{"compound": "SrCa2O3", "space_group": "P-3m1", "system": "(10-10) surface, 12.0 Å slab", "method": "r2SCAN", "EA [eV]": 2.2}
{"compound": "ordered In0.5Sc0.5N", "space_group": "Pmc21", "system": "(010) surface, 18.3 Å slab", "method": "r2SCAN", "EA [eV]": 3.8}
{"compound": "ordered In0.8Al0.2P0.8Sb0.2", "space_group": "I-4m2", "system": "(100) surface, 4.2 Å slab", "method": "MS0", "EA [eV]": 3.4}
{"compound": "ordered BiSbS1.5Te1.5", "space_group": "P2/m", "system": "2D sheet, 2L", "method": "HSE06+D3", "EA [eV]": 4.8}
{"compound": "ordered PdSe0.5S1.5", "space_group": "P21", "system": "(100) surface, 5.8 Å slab", "method": "r2SCAN", "EA [eV]": 4.7}
{"compound": "RhSbS3", "system": "Ir substituting for Rh in a sheet, 1 in 8", "method": "r²SCAN+rVV10", "EA [eV]": 4.8}
{"compound": "KAuO2", "space_group": "Cmcm", "system": "(100) surface, 6.5 Å slab", "method": "r²SCAN+D4", "EA [eV]": 2.9}
{"compound": "BaPdO3", "space_group": "C2/m", "system": "(010) surface, 8.4 Å slab", "method": "HSE06", "EA [eV]": 3.4}